Calculated properties

Within HSE, Zr on Hf's site next to interstitial O in monoclinic HfO2 in P21/c (charge -1, spin 1/2, about C1 symmetry, nucleus: Hf with 8 O at 2.05 to 2.32 Å, 2.18 Å from the atom with the most spin) (remark: this charge is never the stable one; the isotropic part lacks core polarization) is found to have a principal ¹⁷⁷Hf hyperfine value (smallest in size) of -20.1 MHz, a principal ¹⁷⁷Hf hyperfine value (middle in size) of -21.0 MHz and a principal ¹⁷⁷Hf hyperfine value (largest in size) of -22.6 MHz.
A complex of aluminum at the zinc position and the sulfur vacancy in zinc-blende SZn in F-43m (charge -1, atom: Zn with 3 S at 2.44 to 2.95 Å and 1 Al at 2.49 Å, 1.7 Å from the defect) was studied in r²SCAN ΔSCF (remark: such values missed their lab check, which had only other elements), where its core-level Zn 2p binding-energy shift (relative to the perfect crystal) equals -0.72 eV, its initial-state part of the Zn 2p shift (relative to the perfect crystal) equals -0.51 eV and its final-state (screening) part of the Zn 2p shift (relative to the perfect crystal) equals -0.21 eV.
Within rev-vdW-DF2, the SiH3N(CH3)2* → SiH2N(CH3)2* + H* reaction on N(CH3)2-precovered (4.1 N(CH3)2/nm²) RuSi(110) of CsCl type with Ru/Si termination (in-plane cell area 0.97 nm²) (remark: this method missed its lab check on clean surfaces' barriers; the surface itself rearranges; the layer rearranges into a higher form than its reference, and a lower one may exist; an earlier saddle may be higher) is found to have an energy of the transition state relative to the gas-phase reactant of -0.81 eV and an energy of the transition state less that on the clean surface, both relative to the gas of 1.17 eV.
A Zn atom (bonded to 4 O; 3.90 Å from the defect) at two interstitial H from a split H2 (charge 0; as one H on metal and a hydroxyl; the metals nearest to either H are Zn at 1.8 Å, In at 2.0 Å, Zn at 2.5 Å, In at 2.6 Å and In at 2.6 Å) in amorphous In-Zn oxide (In:Zn = 2:1) was studied in r²SCAN (remark: not checked against measurements; a learned potential made the glass; with the core hole its sign may differ), where its initial-state Zn 1s binding-energy shift (relative to its element's mean in the defect-free film) equals -0.43 eV and its initial-state Zn 1s binding-energy shift (relative to the same atom without the defect) equals -0.17 eV.
Within r²SCAN ΔSCF on r²SCAN+rVV10 geometries, a Si atom (in Cl2Si; bonded to 2 Cl, and to 3 N of the surface) of the adsorbed product of the step SiCl3* → SiCl2* + Cl* (earlier: Si2Cl6 dissociates at its bond to SiCl3; SiCl3 = trichlorosilyl) on bare β-Si3N4(0001) (coverage 0.67 per nm²) (remark: not checked against measurements; the surface is metastable, as it has a lower form; the product may have lower forms) is found to have a core-level Si 2p3/2 binding-energy shift (relative to Si bonded to 3 Cl and Si in gaseous Si2Cl6) of -0.13 eV, an initial-state part of the Si 2p3/2 shift (relative to Si bonded to 3 Cl and Si in gaseous Si2Cl6) of 1.19 eV and a final-state (screening) part of the Si 2p3/2 shift (relative to Si bonded to 3 Cl and Si in gaseous Si2Cl6) of -1.32 eV.
the gas-phase dissociation InMe2Ph → InMe2 + Ph was studied in CCSD(T)//ωB97X-D3(BJ) (remark: not checked against measurements), where its bond dissociation energy at 0 K equals 3.27 eV.
A complex of a carbon antisite on the silicon site and the silicon vacancy in 4H-CSi in P63mc (4H polytype, charge -2, Cs symmetry, local vibrational mode: the 3rd highest of 4 found about its light atoms, mainly a stretch of C-C, in a phonon gap) was studied in PBEsol at r²SCAN's lattice (remark: its lab check passed, but had no case like this; the ground state's spin is unsure; further local modes may be missing), where its harmonic wavenumber equals 695 cm-1.
Within r²SCAN, the C-O interstitial pair in Ru in P63/mmc (96 atoms in the defect-free supercell) (remark: not checked against measurements; may not be converged with the cell's size) is found to have a binding energy (of the most stable configuration found, positive if they attract) of 0.021 eV.
Within r²SCAN on HSE06 geometries, mercury at the silicon position in zinc-blende Si0.5Ge0.5 in F-43m (ordered alloy, +1 charge state, S = 3/2, approximately T_d symmetry) (remark: the ground state is unsure; probably depends on the cell's size; sensitive to the k-mesh) is found to have a net spin on all the Ge atoms of 1.79 electrons, a net spin on all the Hg atoms of 0.29 electrons and a net spin on all the Si atoms of 0.92 electrons.
Within r²SCAN, GaAlAs2 (P-4m2) doped with beryllium to 6.8×10²⁰ cm⁻³ (6.25% of the gallium sites) (long-range-ordered alloy, regularly spaced neutral dopants, constrained to the pristine r2SCAN cell) (remark: not checked against measurements) is found to have a change from spin-orbit coupling in the Fermi level's depth in the band (undoped host with as many holes in rigid bands) of 0.087 eV.
one boron atom adsorbed on a 1T-phase HfS2 monolayer was studied in HSE06//r²SCAN+rVV10 (remark: the same calculation in r2SCAN+rVV10 missed its lab check on barriers; the program warned about an electronic state; may depend on the cell and k-mesh), where its hopping diffusion barrier in the easiest direction equals 0.376 eV.
Within RPBE//r²SCAN+rVV10, the reaction CCTBA → CO* + C11H10Co2O5* (dissociative adsorption) on bare Co(0001) (0.84 nm² cell) (remark: not checked against measurements) is found to have an adsorption energy before reaction (negative if bound) of 0.23 eV, a reaction energy (from the separated reactants to the product) of 0.24 eV and a reaction energy (from the separated reactants to the product, at the best site found) of -0.75 eV.
Within HISS, interstitial O2 in amorphous Ga-Zn-O (Ga:Zn = 5:1) (next to a void, where at charge 0 it settles as molecular O2 in the triplet state, both O atoms lacking bonds to metal cations) (remark: a learned potential made the glass; not checked against measurements, and a related check on crystals missed; one site in one model) is found to have a transition level below conduction band (0/-2) of 1.49 eV, a transition level below conduction band (0/-1) of 1.68 eV and a transition level below conduction band (-1/-2) of 1.30 eV.
A Si atom (bonded to 1 B at 2.07 Å and 3 Si at 2.36 to 2.40 Å; bonded to the added B; 0.8 Å into the Si from the interface) at a Si dangling bond (backed by two O and one Si) with B in place of the Si (charge 0; 1.0 Å into the amorphous SiO2 from the interface) in a stack of SiO2 on (110)-oriented Si was studied in HSE06 ΔSCF (remark: atoms' shifts narrowly missed their lab check; one small model of the interface; the frozen core made Si's shifts 12% too large in test molecules), where its core-level Si 2p binding-energy shift (relative to the same atom without the defect) equals 0.07 eV.
The band of the bend of OH bonded to Si (mixed with the Si-O stretch of OH bonded to Si; the 2nd highest in wavenumber of 3 such; 2 modes per cell) on OH-terminated amorphous SiO2 (4.1 OH nm⁻²) (in-plane cell area of 1.5 nm²) was studied in rev-vdW-DF2 (remark: not checked against measurements; one small patch, and a learned potential made the glass), where its infrared intensity (per cell, field normal to the surface) equals 220 km/mol.
CHCCHCC adsorbed on Ir(100) was studied in rev-vdW-DF2, where its net Bader charge on the adsorbate equals -0.82 e, its work function change on adsorption (one adsorbate per 1.19 nm²) equals -0.58 eV and its highest harmonic wavenumber of the adsorbate equals 3037 cm-1.
Within optB88-vdW on rev-vdW-DF2 geometries, an ordered monolayer of the thiol C11H25NS (R-SH → RS* + ½ H2, R = 11-aminoundecyl) on bare (110) surface of NiAl (molecular coverage 4.33 nm⁻², 1 per periodic cell) (remark: this kind of calculation missed its lab check; such changes were mostly too negative; noisy by about 0.05 eV) is found to have a change in work function on coating of -2.43 eV.
Within PBEsol on r²SCAN geometries, amorphous Ru80P20 with one Ru atom replaced by B (site-averaged) (remark: the same calculation in r2SCAN missed its lab check; a learned potential made the glass; some hops differ from the host atom's; sites were chosen for an easy hop of the host's atom) is found to have an activation energy of the vacancy hop relative to Ru's own (barrier difference less binding) of 0.16 eV.
Within r²SCAN+rVV10, the etch step *RuF + *F → RuF2(g) (the Ru is an adatom, and takes F from the terrace) on RuAl(110) with a terrace F coverage of 4.0 nm⁻² (surface area of 1.00 nm² per cell) (remark: not checked against measurements; its electronic state is in doubt; r2SCAN+rVV10's magnetism here may be an artefact) is found to have a reaction energy (to the adsorbed products, before desorption) of 1.03 eV.
The reaction CCl4(g) → CCl3* + Cl* (dissociative adsorption; CCl3 goes to the As atom and Cl to the Ga atom) at two bonded surface atoms (bare Ga and bare As) on clean GaAs (110) (A = 1.35 nm² per surface cell) was studied in rev-vdW-DF2//r²SCAN+rVV10 (remark: r2SCAN+rVV10 missed its lab check on barriers), where its activation barrier (from the adsorbed state) equals 0.40 eV, its transition-state energy (relative to the separated reactants) equals 0.02 eV, its reverse barrier equals 1.90 eV and its overall barrier (largest rise from any state to a later one) equals 0.40 eV.
Within r²SCAN on HSE06 geometries, nickel at the titanium position in rutile (O2Ti) (charge +1, spin 1/2, about C1 symmetry, nucleus: Ni with 6 O at 1.85 to 1.89 Å, part of the defect, 1.85 Å from the atom with the most spin) (remark: transition-metal guests' couplings missed their lab check; this charge is never the stable one; the ground state is unsure) is found to have an isotropic ⁶¹Ni hyperfine coupling a of 17.7 MHz and an axial ⁶¹Ni hyperfine coupling b (A∥ = a + 2b) of -3.06 MHz.
Na_i at the undissociated 60° dislocation core in Si in Fd-3m (Burgers vector 1/2⟨110⟩, line along ⟨110⟩, glide plane (111), core structure: glide set, with a 5/7 ring and its core atoms paired along the line, one defect per 15.4 Å of line) was studied in dielectric-dependent r²SCAN hybrid on r²SCAN geometries (remark: the same calculation in r2SCAN missed its lab check), where its binding energy to the dislocation (positive if they attract, charge +1) equals 1.95 eV.
Within BEEF-vdW on rev-vdW-DF2 geometries, an ordered monolayer of the alcohol C4H10O (R-OH → RO* + ½ H2, R = butyl) on clean molybdenum (110) surface (remark: this kind of calculation missed its lab check) is found to have a packing density with the lowest energy per molecule (out of 3.58, 4.09 and 4.77) of 3.58 molecules/nm².
A complex of calcium at the gallium position and indium at the gallium position in beta-Ga2O3 in C2/m (charge 0, spin 1/2, on the Ga site with 6 O at a mean 2.00 Å and the Ga site with 6 O at a mean 2.00 Å, about C1 symmetry, nucleus: O with 2 Ga at 1.90 to 2.06 Å and 1 Ca at 2.32 Å, with the most spin) was studied in HSE, where its isotropic ¹⁷O hyperfine coupling a equals -54.9 MHz, its axial ¹⁷O hyperfine coupling b (A∥ = a + 2b) equals -126 MHz, its quadrupole coupling eQVzz/h of ¹⁷O equals -14.2 MHz, its field-gradient asymmetry η equals 0.58, its net spin on the atom (in its Voronoi cell) equals 0.851 electrons and its net s spin on the atom (in its PAW sphere) equals 0.013 electrons.
An O atom (bonded to 4 In at 2.17 to 2.23 Å) in amorphous In-Ga-Zn oxide (In:Ga:Zn = 2:3:1) (defect-free, quenched sample 7) was studied in r²SCAN (remark: such values missed their lab check; a learned potential made the glass), where its quadrupole coupling C_Q of ¹⁷O equals 1.06 MHz and its field-gradient asymmetry η equals 0.33.
Within PBEsol on rescaled r²SCAN geometries, a free-standing [001] nanowire (d = 0.63 nm) of Al3Hf in I4/mmm (D0₂₂ structure, 16 atoms per repeat, Al12Hf4, 300 K, current along the wire axis) (remark: not checked against measurements; partly reconstructed from the ideal cut) is found to have a ballistic conductance (Fermi level shifted by -0.2 eV) of 1.40 G₀, a ballistic conductance (Fermi level shifted by -0.1 eV) of 1.28 G₀, a ballistic conductance (Fermi level shifted by +0.1 eV) of 1.07 G₀ and a ballistic conductance (Fermi level shifted by +0.2 eV) of 1.18 G₀.
the transition state for the gas-phase silylation reaction BBr3 + SiHCl3 → BBr2SiCl3 + HBr (S = 0 pathway) was studied in ωB97X-D3(BJ), where its B-Br distance (breaking bond) equals 2.29 Å, its B-Br Mayer bond order (breaking bond) equals 0.67, its H-Si distance (breaking bond) equals 1.94 Å, its H-Si Mayer bond order (breaking bond) equals 0.20, its B-Si distance (forming bond) equals 2.10 Å and its B-Si Mayer bond order (forming bond) equals 0.69.
A complex of phosphorus at the nitrogen position and the nitrogen vacancy in GaN (defect charge +1, C1 point symmetry) was studied in RPBE at r²SCAN's lattice, where its mean distance from P to 4 Ga neighbours (for the defect's P) equals 2.216 Å.
Within optB88-vdW//rev-vdW-DF2, the dissociation of adsorbed cyclo[CH(SiH)CHCHCHCH] into adsorbed cyclo[CH(Si)CHCHCHCH] and adsorbed H on the Si-terminated (210) surface of HfSi (cell axes ordered b < c < a) (remark: not checked against measurements) is found to have a reaction energy (each species adsorbed separately) of 0.43 eV.
One NH3 molecule in GeSe2 glass (at the saddle point of the hop through one cell's limiting aperture, centered 2.56 Å from the closest atom of the undeformed glass, nearest contact H–Se 2.45 Å) was studied in r²SCAN+rVV10 (remark: a learned potential made the glass; a lower path may be missing), where its harmonic wavenumber of the guest with the glass held still (highest mode) equals 3470 cm-1, its harmonic wavenumber of the guest with the glass held still (2nd highest mode) equals 3440 cm-1, its harmonic wavenumber of the guest with the glass held still (3rd highest mode) equals 3340 cm-1, its harmonic wavenumber of the guest with the glass held still (4th highest mode) equals 1610 cm-1, its harmonic wavenumber of the guest with the glass held still (5th highest mode) equals 1600 cm-1 and its harmonic wavenumber of the guest with the glass held still (6th highest mode) equals 1190 cm-1.
Within HSE, a complex of gallium at the aluminum position and copper in an interstitial position in α-Al2O3 (charge +3, spin 1, about C1 symmetry, nucleus: Al with 6 O at 1.80 to 1.99 Å and 1 Cu at 2.28 Å, 2.28 Å from the atom with the most spin) (remark: the isotropic part lacks core polarization) is found to have a principal ²⁷Al hyperfine value (smallest in size) of -4.65 MHz, a principal ²⁷Al hyperfine value (middle in size) of -6.52 MHz and a principal ²⁷Al hyperfine value (largest in size) of -6.54 MHz.
Within RPBE on r²SCAN geometries, an extra B atom in amorphous Zr41Si11N48 (relaxed from the largest voids, mean over sites) (remark: not checked against measurements; a learned potential made the glass) is found to have a solution energy (against bulk B) of 0.58 eV.